DFT results

We ran RPBE on rescaled r²SCAN geometries on a free-standing 0.2 nm thick (110) film of NiAl (space group Pm-3m) (1 atomic layer, 300 K, current along [1-10]) (remark: not checked against measurements) and found that its ballistic conductance divided by width (Gb/W) is 4.25 G₀/nm, its ballistic conductance per unit area is 1.60 ×10¹⁵ S/m², its bulk-normalized ballistic conductance per area is 1.60 and its relative conductivity σ/σ_bulk (constant-τ approximation, same τ for both) is 1.93.
We ran r²SCAN on r²SCAN+rVV10 geometries on intact adsorbed N2 on bare Ir(111) slab (adsorption density 0.98 nm⁻²) and found that its work function (WF) of the surface with the adsorbed species is 5.49 eV.
When interstitial Cl at the 90° Shockley partial in Si (space group Fd-3m) (Burgers vector 1/6⟨112⟩, line along ⟨110⟩, glide plane (111), core structure: glide set, with the double-period reconstruction, one defect per 15.4 Å of line) is calculated with r2SCAN meta-GGA, the Cl nearest-neighbour distance at the dislocation core (q = +1) is 2.19 Å, the Löwdin charge on Cl at the dislocation core in charge state +1 is -0.04 e, the distance r from the core center, most stable site, charge state +1 is 2.7 Å and the excess Voronoi volume of its most stable site in the clean dislocation core, for charge state +1 is 3.6 %.
When the reaction Al-O + NH3 → Al-NH2 + H-O of one molecule with one Al-O bond in Al₂O₃ with an amorphous structure (at one 1.75 Å bond picked for a low product, with the attacked Al bonded to 4 O, and the leaving O to 2 Al at an angle of 141° to the bond, before the molecule comes) is calculated with r²SCAN+rVV10 (remark: a learned potential made the glass), the Bader atomic charge Q of the attacked aluminum centre is 2.49 e and the net atomic charge of the leaving O from Bader analysis is -1.64 e.
When the reaction O-MoOCl3* + H2S → O-MoOCl2(SH)* + HCl (co-reactant's ligand exchange; following O-H* + MoOCl4 → O-MoOCl3* + HCl; the grafted Mo is bonded to one O of the surface) on hydroxylated α-cristobalite SiO₂(101) with 4.9 single silanols per nm² (1.63 nm² surface cell) is calculated with transition-state theory on ωB97M-V//r²SCAN+rVV10 (remark: r2SCAN+rVV10 missed its lab check on barriers; the products lie above the transition state), the log10 of the rate constant in s⁻¹ from the adsorbed state at 300 °C is 6.8 and the log10 of the rate constant in s⁻¹ from the adsorbed state at 400 °C is 7.6.
When (cyclopentadienyl)tris(dimethylamido)hafnium adsorbed on a full inhibitor layer of benzaldehyde (bound by benzaldehyde → C7H5O* + ½ H2; 2.0 per nm²), less one molecule per cell, on W(110) (clean surface) (1.48 nm² supercell) is calculated with transition-state theory on optB88-vdW//r²SCAN+rVV10 (remark: not checked against measurements; with estimated vibrations), the Arrhenius E_des for intact molecular desorption at 250 °C is 2.05 eV, the log10 of the first-order rate constant for molecular desorption in s⁻¹ at 150 °C is -0.4, the log10 of the first-order rate constant for molecular desorption in s⁻¹ at 250 °C is 4.3 and the log10 of the first-order rate constant for molecular desorption in s⁻¹ at 350 °C is 7.4.
We ran r2SCAN meta-GGA on 1/6[112̄](111) slip in AlSb (space group F4̄3m) (glide-set plane, stretched 3% along the slip-plane normal, with the work term of that constant normal stress included in the energy) (remark: not checked against measurements) and found that its γus (normal relaxation only) is 1047 mJ/m², its fraction of the full slip at which the generalized stacking fault energy peaks, relaxed only along the normal is 0.5, its ideal shear strength (atoms relaxed only normal to the slip plane) is 13.74 GPa and its generalised stacking fault energy at complete slip, with relaxation restricted to the normal direction is 24.3 mJ/m².
When AlBrCl₂ on Al/Sc-terminated Al₃Sc(111) is calculated with r²SCAN+rVV10//rev-vdW-DF2 (remark: the same calculation in rev-vdW-DF2 missed its lab check on binding energies), the ΔG_ads (harmonic approximation, 200 °C, 10 Pa) is -0.75 eV, the ΔG_ads (harmonic approximation, 300 °C, 10 Pa) is -0.50 eV and the ΔG_ads (harmonic approximation, 400 °C, 10 Pa) is -0.26 eV.
When an adatom of F on free-standing monolayer GaS is calculated with dielectric-dependent range-separated hybrid r²SCAN (remark: the same atoms are lower as another defect; such values missed their lab check), the E(0/1+) - E_VBM is 1.79 eV, the donor ionization energy (0/1+) is 2.50 eV, the ε(+1/0) − E_vac is -5.55 eV, the acceptor ionization energy (1-/0) is 2.51 eV, the E_CBM - E(1-/0) is 1.78 eV and the ε(0/-1) − E_vac is -4.82 eV.
When a Zn atom (bonded to 4 O; 3.15 Å from the defect) at an O vacancy (charge 0; the missing O was bonded to 1 In and 3 Zn; nearest metals Zn at 1.6 Å, Zn at 1.8 Å, In at 1.9 Å, Zn at 3.1 Å and Zn at 3.2 Å) in amorphous In-Zn oxide (In:Zn = 1:3) is calculated with LAK on r²SCAN geometries (remark: such values missed their lab check; a learned potential made the glass; it may ionize in a larger cell), the C_Q(⁶⁷Zn) is -19.1 MHz.
We ran PBE0-D3(BJ)//ωB97X-D3(BJ) on the gas-phase dissociative ionization e⁻ + SiF(NMe2) → Si(NMe2)⁺ + F + 2 e⁻ (remark: not checked against measurements) and found that its minimum energy thermochemically required for the reaction at 0 K is 12.65 eV.
When an ordered monolayer of the amine C8H19N (R-NH2 → RNH2*, R = octyl) on adsorbate-free Cu(111) surface is calculated with rev-vdW-DF2 (remark: not checked against measurements; a small difference, which magnifies errors), the reaction energy per additional molecule as coverage goes from 3.64 to 4.55 nm⁻² (negative if favourable) is -1.0 eV.
We ran r2SCAN meta-GGA on the intrinsic stacking fault on (111) in SiC (space group F-43m) (under 2% compressive biaxial strain in the plane) and found that its expansion normal to the fault plane is 0.016 Å and its electron potential-energy step across the fault, towards the cation face is 0.213 eV.
We ran DFT (PBEsol) on the step along [011] on the Al-ended (100) surface of RuAl (space group Pm-3m) (unreconstructed, one layer high, from the vicinal (5 -1 1) surface with terraces 10.5 Å wide, third lowest-energy edge termination in PBEsol at midway chemical potentials, whose least coordinated atom is Al with 7 neighbours, with 1 fewer Al atom per period than the crystal and its terraces would have, mean over the Ru atoms with 13 neighbours within 3.09 Å) and found that its z − z_bulk (z along the outward normal of the vicinal surface) is 0.07 Å, its average relative bond-length change Δd/d_bulk is -0.4 % and its centre of the occupied d band (εd − EF) is -2.34 eV.
When the reaction H2S(g) → S(surface) + H2(g) on initially clean Mo(100) after adsorption of 7.6 S atoms per nm² (0.79 nm² surface cell) is calculated with rev-vdW-DF2//r²SCAN+rVV10 (remark: r2SCAN+rVV10 missed its lab check; r2SCAN+rVV10's magnetism here may be an artefact), the mean energy of reaction for building up this coverage from zero is -2.97 eV.
When the reaction Zr(acac)3* + F* + Sn(acac)2(g) → Zr(acac)4* + SnF(acac)(g) at a top Zr atom (originally bonded to 6 F) on β-ZrF₄ (100) facet (1.54 nm² surface cell) is calculated with rev-vdW-DF2//r²SCAN+rVV10 (remark: not checked against measurements; a state may be metastable; crowded by its periodic images), the ligand uptake energy (negative = exothermic) is 0.37 eV.
We ran harmonic transition-state theory on rev-vdW-DF2 on the reaction Ti(CH3)Cl* → Ti(CH3)* + Cl* on N/Ti-terminated TiN(100) (remark: this method missed its lab check on barriers) and found that its log10(kf/s⁻¹) at 200 °C is -3.7, its log10(kf/s⁻¹) at 300 °C is -0.8, its log10(kf/s⁻¹) at 400 °C is 1.2 and its log10 of the reverse reaction rate per site in s⁻¹ at unit coverages and 300 °C is 12.4.
We ran PBE0-D3(BJ)//ωB97X-D3(BJ) on gaseous Te(NH2)2 (name: diamidotellurium) (remark: not checked against measurements) and found that its IE_v is 8.25 eV, its adiabatic IP is 7.66 eV, its EA (adiabatic) is 0.26 eV and its anion vertical detachment energy is 1.54 eV.
We ran HSE06 on r²SCAN geometries on an O atom (bonded to 3 In and 1 Zn; 2.88 Å from the defect) at an O vacancy (charge 0; the missing O was bonded to 2 In and 1 Ga; nearest metals In at 1.6 Å, In at 1.8 Å, Ga at 2.8 Å, In at 3.2 Å and In at 3.9 Å) in amorphous In-Ga-Zn oxide (In:Ga:Zn = 4:1:1) (remark: such values missed their lab check; a learned potential made the glass; includes a lasting rearrangement of the glass) and found that its ¹⁷O NMR quadrupolar coupling parameter C_Q is 3.04 MHz.
When gas-phase elimination of atomic chlorine from GaCl₂(OH₂)⁺ yielding GaCl(OH₂)⁺ is calculated with ωB97M-V//ωB97X-D3(BJ) (remark: not checked against measurements), the D(0 K) is 3.96 eV.
We ran r²SCAN+rVV10 on hydroxylated anatase TiO2(001), with 4.7 terminal OH per nm², after adsorbing 4.7 HF per nm² (1.28 nm² cell) (remark: a rebuilt layer, which a real surface needn't reach) and found that its no. of broken back bonds (whole cell) is 1.
We ran binary-encounter-Bethe (BEB) theory on Hartree-Fock orbitals with an ωB97M-V threshold on gaseous Al(iPr)Cl (name: chloro(isopropyl)aluminium) (remark: not checked against measurements) and found that its total electron impact ionisation cross-section at 8 eV is 0.117 Å², its total electron impact ionisation cross-section at 10 eV is 0.511 Å², its total electron impact ionisation cross-section at 12 eV is 0.998 Å², its total electron impact ionisation cross-section at 15 eV is 2.54 Å², its total electron impact ionisation cross-section at 20 eV is 5.98 Å² and its total electron impact ionisation cross-section at 30 eV is 10.6 Å².
We ran r²SCAN+rVV10//rev-vdW-DF2 on the dissociation of SiHN(C(CH₃)(NCH₃))(CH₃)* into SiN(C(CH₃)(NCH₃))(CH₃)* and H* on Si-terminated NiSi₂(111) (remark: not checked against measurements) and found that its reaction energy at infinite separation of the adsorbed species is -0.01 eV.
We ran r²SCAN ΔSCF on r²SCAN+rVV10 geometries on a C atom (bonded to 4 Si of the surface) of reacted CF (split into C (on Si) and F (on Si)) on CoSi₂(111) without adsorbates, its outer trilayer consisting of one Co plane between two Si planes (adsorption density 0.91 nm⁻²) (remark: its lab check passed, but had no case like this; other products may be lower) and found that its binding energy Eb of the carbon 1s level with respect to the Fermi energy after calibration to one experimental line is 282.57 eV.